Ti5Si3 [P63/mcm], La migration by the vacancy mechanism, on Ti's site, paired with a vacancy of Ti
functional: optB86b-vdW on r2SCAN geometries
remark: not checked against measurements
impurity–vacancy binding energy (positive if attractive): 0.58 eV

cubic AlOs [#221], vacancy-mediated Co diffusion, substitutional on the Al site, paired with V_Al
functional: optB86b-vdW on r2SCAN geometries
remark: not checked against measurements; in the lowest pair an atom of Os has filled the Al vacancy and left its own site empty
impurity–vacancy binding energy (positive if attractive): 0.33 eV

tetragonal TiAl3 (titanium trialuminide) [#139], vacancy-mediated Be diffusion, substitutional on the Al site, paired with V_Al
functional: RPBE on r2SCAN geometries
remark: not checked against measurements; the host rearranges differently round the pair and the lone vacancy; in the lowest pair an atom of Ti has filled the Al vacancy and left its own site empty
impurity–vacancy binding energy (positive if attractive): 0.07 eV

tetragonal Ti2CN [#141], vacancy-mediated Mn diffusion, atomically ordered alloy, impurity substituting for titanium and paired with a vacant titanium site
functional: optB86b-vdW on r2SCAN geometries
remark: not checked against measurements
impurity–vacancy binding energy (positive if attractive): 0.35 eV

TiSi [Pnma], Co migration by the vacancy mechanism, on Si's site, paired with a vacancy of Si, axes b < c < a
functional: DFT (r2SCAN)
remark: not checked against measurements
impurity–vacancy binding energy (positive if attractive): 0.28 eV

trigonal Al3Ni2 [#164], vacancy-mediated Au diffusion, substitutional on the Ni site, paired with V_Ni
functional: RPBE on r2SCAN geometries
remark: not checked against measurements
impurity–vacancy binding energy (positive if attractive): 0.13 eV

orthorhombic TiSi2 (titanium disilicide) [#63], vacancy-mediated Sb diffusion, Si-site substitution plus Si vacancy, a < c < b cell convention
functional: RPBE on r2SCAN geometries
remark: not checked against measurements
impurity–vacancy binding energy (positive if attractive): 0.71 eV

hexagonal NbSi2 (niobium disilicide) [#180], vacancy-mediated Li diffusion, substitutional on the Si site, paired with V_Si
functional: DFT (r2SCAN)
remark: not checked against measurements
impurity–vacancy binding energy (positive if attractive): 0.11 eV

TiC [Fm-3m], Sb migration by the vacancy mechanism, on C's site, paired with a vacancy of C
functional: DFT (r2SCAN)
remark: not checked against measurements
impurity–vacancy binding energy (positive if attractive): 0.18 eV

hexagonal NbB2 (niobium diboride) [#191], vacancy-mediated Ge diffusion, substitutional on the Nb site, paired with V_Nb
functional: RPBE on r2SCAN geometries
remark: not checked against measurements
impurity–vacancy binding energy (positive if attractive): 0.11 eV

RhSi [Pnma], Zr migration by the vacancy mechanism, on Rh's site, paired with a vacancy of Rh, axes b < a < c
functional: optB86b-vdW on r2SCAN geometries
remark: not checked against measurements; may not be converged with the cell's size; the host rearranges differently round the pair and the lone vacancy
impurity–vacancy binding energy (positive if attractive): 0.40 eV